Formula	Method	Remark	Result
Fm-3m CeO2(111) on P-3m1 CaCd2As2(0001)	r²SCAN+rVV10	-	work of separation (WoS) 0.62 J/m2; shortest nearest-neighbor distance across the interface 2.38 Å; interface dipole potential 0.26 eV
Er2O2Se(0001) [P-3m1]/Sb2Te3(0001) [R-3m] stack	r²SCAN+rVV10	-	work of separation (WoS) 0.32 J/m2; shortest nearest-neighbor distance across the interface 3.23 Å; interface dipole potential 0.05 eV
YB4(100) [P4/mbm]/W2C(101) [Pbcn] stack	r²SCAN+rVV10	-	work of separation (WoS) 4.07 J/m2; shortest nearest-neighbor distance across the interface 2.20 Å; work function of the film minus that of the substrate -0.51 eV
Mg(0001)/SiC(110) (zinc blende structure)	r²SCAN+rVV10	this method failed its lab check	interfacial cleavage energy 2.19 J/m2; effective work of adhesion min(W_sep, 2γ_metal) 1.33 J/m2; Young contact angle θY 0 °
SrMoO4(101) [I4_1/a]/TcP3(100) [Pnma] stack	r²SCAN+rVV10	-	work of separation (WoS) 0.35 J/m2; shortest nearest-neighbor distance across the interface 3.09 Å; interface dipole potential -0.74 eV
Ba3Nb2O8(01-12) [R-3m]/LaRhO3(001) [Pnma] stack	r²SCAN+rVV10	-	work of separation (WoS) 1.64 J/m2; shortest nearest-neighbor distance across the interface 2.04 Å; interface dipole potential -0.88 eV
Pt(111) [Fm-3m]/LuRh2(111) [Fd-3m] stack	r²SCAN+rVV10	-	work of separation (WoS) 5.56 J/m2; shortest nearest-neighbor distance across the interface 2.61 Å; work function of the film minus that of the substrate 1.88 eV
Fe(110) [Im-3m]/Ba3SnO(110) [Pm-3m] stack	r²SCAN+rVV10	-	work of separation (WoS) 1.36 J/m2; shortest nearest-neighbor distance across the interface 3.06 Å; work function of the film minus that of the substrate 3.46 eV
AgTaF6(001) [P4_2/mcm]/Sc2O3(100) [Ia-3] stack	r²SCAN+rVV10	-	work of separation (WoS) 1.75 J/m2; shortest nearest-neighbor distance across the interface 1.87 Å; interface dipole potential 1.27 eV
PdHg(110) [P4/mmm]/HfN(100) [Fm-3m] stack	r²SCAN+rVV10	-	work of separation (WoS) 2.06 J/m2; shortest nearest-neighbor distance across the interface 2.27 Å; work function of the film minus that of the substrate 2.33 eV
ZrH2(101) [I4/mmm]/Sr3Ti2O7(001) [I4/mmm] stack	r²SCAN+rVV10	this method failed a lab check: work of separation	work of separation (WoS) 0.98 J/m2
Cr2AlC(0001) [P6_3/mmc]/Mo3Ge(110) [Pm-3n] stack	r²SCAN+rVV10	-	work of separation (WoS) 5.03 J/m2; shortest nearest-neighbor distance across the interface 2.22 Å; work function of the film minus that of the substrate 0.75 eV